First-principles data

Task: estimate the r²SCAN result for AgPd7Al8 (Cm).
Answer: density 7.155 g/cm3, average nearest-neighbour interatomic distance 2.535 Å, lattice parameter along the a axis 12.07 Å, lattice parameter b 6.181 Å, cell parameter along the c axis 8.974 Å and angle between the a and c axes of the conventional cell 132.2 deg

Task: estimate the r²SCAN result for Sc2Au (I4/mmm).
Answer: density 7.326 g/cm3, average nearest-neighbour interatomic distance 2.918 Å, lattice parameter along the a axis 3.325 Å, cell parameter along the c axis 11.77 Å and mean distance between the gold site and the 12 closest atoms 3.054 Å

Q: What does GGA-PBEsol give for CrPt4NiP (P4/mmm)?
A: The density is 15.50 g/cm3, the average nearest-neighbour interatomic distance is 2.496 Å, the lattice parameter along the a axis is 3.864 Å, the cell parameter along the c axis is 6.615 Å and the mean distance between the nickel site and the 12 closest atoms is 2.688 Å.

Q: What does r²SCAN give for Y2Pt3PdCd2 (P3m1)?
A: The density is 11.34 g/cm3, the average nearest-neighbour interatomic distance is 2.812 Å, the lattice parameter along the a axis is 4.576 Å, the cell parameter along the c axis is 8.839 Å and the mean distance between the cadmium site and the 6 closest atoms is 2.760 Å.

Task: estimate the HSE06 result for fluorite-type SiO2 (Fm-3m).
Answer: density 4.351 g/cm3, average nearest-neighbour interatomic distance 1.953 Å, lattice parameter along the a axis 4.510 Å and minimum distance from Si to any other atom 1.953 Å
Experimentally, SiO2 (amorphous) has a density of 2.27 g/cm³ (300 K).

Task: estimate the r²SCAN result for Cd6HgS7 (R3m).
Answer: density 5.103 g/cm3, average nearest-neighbour interatomic distance 2.549 Å, lattice parameter along the a axis 4.167 Å, cell parameter along the c axis 71.38 Å and mean distance between the sulfur site and the 4 closest atoms 2.551 Å

Task: estimate the r2SCAN+D3(BJ) result for C4Cl6 (C2/m).
Answer: density 1.699 g/cm3, average nearest-neighbour interatomic distance 1.600 Å, cell parameter along the c axis 5.681 Å and average distance from the Cl site to its first coordination shell 1.786 Å

Task: estimate the r²SCAN result for Ba3Lu2Se6 (I4/mmm).
Answer: density 5.630 g/cm3, average nearest-neighbour interatomic distance 2.815 Å, lattice parameter along the a axis 5.294 Å, cell parameter along the c axis 26.01 Å and average distance from the Se site to its first coordination shell 2.686 Å

Q: What does r²SCAN give for HfCu2Zn (P4/mmm)?
A: The density is 10.61 g/cm3, the average nearest-neighbour interatomic distance is 2.606 Å, the lattice parameter along the a axis is 3.008 Å, the cell parameter along the c axis is 6.414 Å and the mean distance between the hafnium site and the 12 closest atoms is 2.866 Å.

Q: What does r²SCAN give for Li2Cu2CrTe4 (C2/m)?
A: The density is 5.701 g/cm3, the average nearest-neighbour interatomic distance is 2.672 Å, the lattice parameter along the a axis is 15.19 Å, the lattice parameter b is 3.925 Å, the cell parameter along the c axis is 7.825 Å and the angle between the a and c axes of the conventional cell is 118.6 deg.

Task: estimate the GGA-PBEsol result for KAg2AsCl6 (R-3).
Answer: density 3.225 g/cm3, average nearest-neighbour interatomic distance 2.593 Å, lattice parameter along the a axis 6.671 Å, cell parameter along the c axis 21.74 Å and mean distance between the arsenic site and the 6 closest atoms 2.501 Å

Q: What does r²SCAN give for Ti4Mn3Ru (Pmmm) (remark: doubtful)?
A: The density is 6.739 g/cm3, the average nearest-neighbour interatomic distance is 2.618 Å, the lattice parameter along the a axis is 3.048 Å, the lattice parameter b is 4.287 Å, the cell parameter along the c axis is 8.624 Å and the average distance from the Ti site to its first coordination shell is 2.782 Å.

Q: What does r²SCAN give for Ca2RuAu3O6 (C2/m)?
A: The density is 7.999 g/cm3, the average nearest-neighbour interatomic distance is 2.046 Å, the lattice parameter along the a axis is 5.822 Å, the lattice parameter b is 10.15 Å and the angle between the a and c axes of the conventional cell is 108.4 deg.

Q: What does r²SCAN give for TaCoIr (Pmma)?
A: The density is 17.06 g/cm3, the average nearest-neighbour interatomic distance is 2.630 Å, the lattice parameter along the a axis is 3.815 Å, the lattice parameter b is 3.746 Å and the cell parameter along the c axis is 11.77 Å.

Task: estimate the r²SCAN result for V4Co5P5 (I-4).
Answer: density 5.918 g/cm3, average nearest-neighbour interatomic distance 2.251 Å, lattice parameter along the a axis 8.319 Å, cell parameter along the c axis 5.298 Å and average distance from the P site to its first coordination shell 2.471 Å

Task: estimate the r²SCAN result for MgZnGe (P63/mmc).
Answer: density 4.824 g/cm3, average nearest-neighbour interatomic distance 2.610 Å, lattice parameter along the a axis 4.147 Å, cell parameter along the c axis 7.504 Å and mean distance between the magnesium site and the 12 closest atoms 3.042 Å

Q: What does r²SCAN give for Hf8Pt (I4/mmm)?
A: The density is 14.30 g/cm3, the average nearest-neighbour interatomic distance is 2.953 Å, the lattice parameter along the a axis is 10.69 Å, the cell parameter along the c axis is 3.300 Å and the mean distance between the hafnium site and the 14 closest atoms is 3.217 Å.

Q: What does r²SCAN give for ZrNb6Au (Amm2)?
A: The density is 9.547 g/cm3, the average nearest-neighbour interatomic distance is 2.833 Å, the lattice parameter along the a axis is 3.384 Å, the lattice parameter b is 9.327 Å, the cell parameter along the c axis is 9.321 Å and the mean distance between the zirconium site and the 14 closest atoms is 3.098 Å.

Q: What does GGA-PBEsol give for Rb2OsRuF12 (C2)?
A: The density is 3.458 g/cm3, the average nearest-neighbour interatomic distance is 1.994 Å, the lattice parameter along the a axis is 12.65 Å, the lattice parameter b is 9.889 Å, the cell parameter along the c axis is 5.957 Å and the angle between the a and c axes of the conventional cell is 117.2 deg.

Q: What does GGA-PBEsol give for Ta2As2SO (P-1)?
A: The density is 9.337 g/cm3, the average nearest-neighbour interatomic distance is 2.254 Å, the lattice parameter along the a axis is 5.175 Å, the lattice parameter b is 5.982 Å, the cell parameter along the c axis is 6.746 Å and the mean distance between the arsenic site and the 4 closest atoms is 2.656 Å.

Task: estimate the r²SCAN result for FeSi (Pm-3m) (-1% uniaxial strain along [001]).
Answer: density 6.915 g/cm3, average nearest-neighbour interatomic distance 2.357 Å, d_min(Si–first shell) 2.357 Å, d_max from Si to its first coordination shell 2.357 Å and mean transverse strain ε_trans 0.222 %
Experimentally, unstrained FeSi (P213) has a density of 6.1 g/cm³.

Q: What does r²SCAN give for Mo3Cu (Pm-3n)?
A: The density is 9.960 g/cm3, the average nearest-neighbour interatomic distance is 2.519 Å, the lattice parameter along the a axis is 4.893 Å and the mean distance between the copper site and the 12 closest atoms is 2.735 Å.

Task: estimate the HSE06 result for Cs3InF6 (Fm-3m).
Answer: density 4.428 g/cm3, average nearest-neighbour interatomic distance 2.438 Å, lattice parameter along the a axis 9.800 Å and mean distance between the indium site and the 6 closest atoms 2.085 Å

Q: What does GGA-PBEsol give for Hg2CdSTe2 (I-4m2)?
A: The density is 7.084 g/cm3, the average nearest-neighbour interatomic distance is 2.699 Å, the lattice parameter along the a axis is 4.480 Å, the cell parameter along the c axis is 18.71 Å and the mean distance between the cadmium site and the 4 closest atoms is 2.793 Å.

Q: What does r²SCAN give for TiMnAu4Zn2 (P4/mmm)?
A: The density is 13.09 g/cm3, the average nearest-neighbour interatomic distance is 2.755 Å, the lattice parameter along the a axis is 4.581 Å, the cell parameter along the c axis is 6.174 Å and the mean distance between the titanium site and the 8 closest atoms is 2.749 Å.

Q: What does GGA-PBEsol give for Na4CdZnSn2 (C2/m)?
A: The density is 3.959 g/cm3, the average nearest-neighbour interatomic distance is 2.961 Å, the lattice parameter along the a axis is 7.862 Å, the lattice parameter b is 9.520 Å, the cell parameter along the c axis is 5.686 Å and the angle between the a and c axes of the conventional cell is 91.49 deg.

Q: What does GGA-PBEsol give for FeCuNi3 (Imm2)?
A: The density is 9.165 g/cm3, the average nearest-neighbour interatomic distance is 2.462 Å, the lattice parameter along the a axis is 2.475 Å, the lattice parameter b is 3.477 Å, the cell parameter along the c axis is 12.44 Å and the mean distance between the copper site and the 12 closest atoms is 2.480 Å.

Task: estimate the GGA-PBEsol result for MnCoAl (I4mm).
Answer: density 6.728 g/cm3, average nearest-neighbour interatomic distance 2.421 Å, lattice parameter along the a axis 2.798 Å, cell parameter along the c axis 8.883 Å and mean distance between the aluminum site and the 14 closest atoms 2.648 Å

Task: estimate the HSE06 result for Al2Ga2BP5 (R3m) (R3m order with 29% unlike pairs).
Answer: density 3.204 g/cm3, average nearest-neighbour interatomic distance 2.240 Å, lattice parameter along the a axis 3.736 Å and cell parameter along the c axis 92.39 Å

Q: What does HSE06 give for Li2SiSO6 (R3)?
A: The density is 3.386 g/cm3, the average nearest-neighbour interatomic distance is 1.726 Å, the lattice parameter along the a axis is 4.543 Å, the cell parameter along the c axis is 13.99 Å and the mean distance between the sulfur site and the 6 closest atoms is 1.661 Å.

Task: estimate the r²SCAN result for InSnSb (F-43m).
Answer: density 6.358 g/cm3, average nearest-neighbour interatomic distance 3.112 Å, lattice parameter along the a axis 7.187 Å and mean distance between the indium site and the 8 closest atoms 3.112 Å

Q: What does r²SCAN give for A15 V3Pt (Pm-3n) (under biaxial strain of -2% in the (001) plane)?
A: The density is 10.82 g/cm3, the average nearest-neighbour interatomic distance is 2.424 Å, the d_min(Pt–first shell) is 2.629 Å, the d_max from Pt to its first coordination shell is 2.689 Å and the lattice strain perpendicular to the (001) planes is 1.330 %.